Task: estimate the r2SCAN result for the (116) tetragonal calcium cobalt germanide CaCo2Ge2 surface (I4/mmm).
Answer: surface energy 1.26 J/m2

Task: estimate the r2SCAN, harmonic result for rhombohedral scandium titanium nitride Sc5Ti3N8 (R-3m) (element: Ti).
Answer: lowest optical phonon at Γ (negative if imaginary) by r2SCAN 196 cm⁻¹, highest phonon at Γ without the LO shift by r2SCAN 686 cm⁻¹, lowest phonon among the waves that double the cell (negative if imaginary) by r2SCAN 157 cm⁻¹, most imaginary phonon (negative, or 0 if there is none) by r2SCAN 0 cm⁻¹, top of the phonon spectrum by r2SCAN 686 cm⁻¹ and mean phonon frequency by r2SCAN 393 cm⁻¹

Task: estimate the Monte Carlo on r2SCAN's valleys result for orthorhombic scandium indium sulfide ScInS3 (Cmc21) (bands: r2scan, direction: fastest, kelvin: 300, field: 100, length: 50) (remark: still rising where the simulation ends).
Answer: maximum drift velocity of electrons 0.407 10⁷ cm/s

Q: What does r2SCAN+U give for Ruddlesden-Popper Sr4Fe3O10?
A: The formation energy is -2.36 eV/atom.

Task: estimate the r2SCAN result for tetragonal Sc-Ni-Sn compound Sc2Ni2Sn (P4/mbm).
Answer: formation energy -0.59 eV/atom

Q: What does r2SCAN give for the (104) tetragonal Ti-W-Ir compound Ti4WIr3 surface (I4/mmm)?
A: The work function is 3.90 eV.

Q: What does HSE06 give for InSiO3 (P-31m)?
A: The theoretical least direct gap is 4.35 eV.

Task: estimate the r2SCAN result for trigonal Er-Rh-Zn compound Er3RhZn2 (P-3m1).
Answer: volume 20.6 Å³/atom

Task: estimate the r2SCAN result for rhombohedral Sc-Co-Al compound Sc2Co3Al (R-3m).
Answer: formation energy -0.37 eV/atom

Q: What does full matrix elements in PBEsol, on HSE06's bands give for 2H-zinc sulfide?
A: The electron mobility from full matrix elements is 440 cm²/(V s).

Q: What does r2SCAN give for orthorhombic cadmium beryllium telluride Cd2BeTe3 (Cmc21)?
A: The shear modulus is 20 GPa and the Young's modulus is 52 GPa.

Task: estimate the r2SCAN result for monoclinic Na2Sn(C2O4)2 (C2/c).
Answer: density 3.00 g/cm³, energy above competing phases 88 meV/atom and cohesive energy 5.36 eV/atom